crystal	system	method	remark	e33 piezoelectric coefficient [C m⁻²]	e31 piezoelectric coefficient [C m⁻²]	e15 piezoelectric coefficient [C m⁻²]	piezoelectric stress constant e31,f of a clamped thin film [C m⁻²]
GaN (wurtzite), Dy content 4.17% of cation sites	σ = 0, monodomain, single SQS configuration, Ga46Dy2N48	PBEsol	not checked against measurements	0.85	-0.44	-0.30	-0.68
hexagonal wurtzite AlN having Ca on 18.8% of its cation sites and compensating vacancies on 6.25% of its N sites	σ = 0, monodomain, single SQS configuration, Al39Ca9N45	HSE06	not checked against measurements	1.23	-0.51	-0.31	-1.04
AlN (wurtzite), La content 16.7% of cation sites	(0001) film, +1% epitaxial strain, one Al40La8N48 SQS supercell, single-domain state	PBEsol	not checked against measurements	1.49	-0.59	-0.52	-1.15
Al0.67Sc0.33N (wurtzite), Y content 8.33% of cation sites	(0001) film, -2% epitaxial strain, one Al28Sc16Y4N48 SQS supercell, single-domain state	r2SCAN+rVV10	not checked against measurements	2.00	-0.71	-0.45	-1.82